Simulation summary

* Al$_3$P$_2$As [I-4m2]: WC (remark: doubtful) m$_e$* 0.31 m_0
* Ag$_9$Li [P4/mmm]: DFT-PBEsol softest optical mode frequency at q = 0 (negative if unstable) 31.98 cm-1
* B2 VRu [Pm-3m]: SCAN ΔE$_f$ -0.34 eV/atom
* MgSe$_2$ [C2/m]: PET-OMat-S (machine-learned potential) E − E(Pnnm) 55.32 meV atom⁻¹